L21 ZrPd2Sn / BEEF-vdW / DOS near E_F (about ±0.2 eV): 0.451 states/eV per atom / mean Fermi speed: 4.722 10⁵ m/s
CsCdSb (P4/nmm), on the lattice of CsCdAs / GGA-PBEsol / DOS near E_F (about ±0.2 eV): 0.065 states/eV per atom
Cu3Pt (I4/mmm) / WC / DOS near E_F (about ±0.2 eV): 0.324 states/eV per atom / mean Fermi speed: 7.536 10⁵ m/s
ScZrSi2P2 (P4mm) / GGA-PBEsol / DOS near E_F (about ±0.2 eV): 0.477 states/eV per atom / c11: 209.8 GPa / c12: 60.87 GPa / c13: 104.4 GPa / c33: 110.0 GPa / c44: -13.08 GPa
Ti2PdAg (Fm-3m) / HSEsol / DOS near E_F (about ±0.2 eV): 0.452 states/eV per atom / spin polarization near the Fermi level: -9.93 % / maximum atom-resolved spin moment: 1.101 μB
AgCu5 (P4/mmm), +1.5% uniaxial deformation along [110], cell otherwise fixed / LDA / DOS near E_F (about ±0.2 eV): 0.292 states/eV per atom / elastic strain energy: 1.786 meV per atom / uniaxial stress (tension positive): 3.442 GPa
NiPd2Zn (Fm-3m), lattice fixed to that of NiAu2Zn / GGA-PBEsol / DOS near E_F (about ±0.2 eV): 1.192 states/eV per atom / mean Fermi speed: 1.729 10⁵ m/s / spin polarization near the Fermi level: -70.82 % / maximum atom-resolved spin moment: 0.561 μB / isotropically averaged Drude plasma energy: 3.936 eV / product of resistivity and electron mean free path, averaged over directions: 12.32 10⁻¹⁶ Ω m²
ZrMoW2N2 (Amm2) / r²SCAN / DOS near E_F (about ±0.2 eV): 0.562 states/eV per atom / isotropically averaged Drude plasma energy: 2.651 eV / product of resistivity and electron mean free path, averaged over directions: 22.81 10⁻¹⁶ Ω m²
CaRh3SiGe (P-6m2) / r2SCAN+D3(BJ)-ATM+SOC (remark: doubtful) / DOS near E_F (about ±0.2 eV): 0.277 states/eV per atom
Ir2CuAl (P4mm) / HSE / DOS near E_F (about ±0.2 eV): 0.510 states/eV per atom / mean Fermi speed: 4.646 10⁵ m/s
MnFeNiGa (F-43m) / GGA-PBEsol / DOS near E_F (about ±0.2 eV): 0.624 states/eV per atom / mean Fermi speed: 1.602 10⁵ m/s / spin polarization near the Fermi level: 83.79 % / isotropic shear modulus μ (Hill approximation): 87.49 GPa / Young's modulus E in the Hill approximation: 230.4 GPa / c11: 261.9 GPa
ordered W0.5Mo0.5Si0.5Ge1.5 (Cm) / GGA-PBEsol / DOS near E_F (about ±0.2 eV): 0.202 states/eV per atom / isotropic shear modulus μ (Hill approximation): 157.8 GPa / Young's modulus E in the Hill approximation: 372.8 GPa / isotropically averaged Drude plasma energy: 2.651 eV / product of resistivity and electron mean free path, averaged over directions: 38.58 10⁻¹⁶ Ω m² / Poisson's ratio (Voigt–Reuss–Hill average): 0.181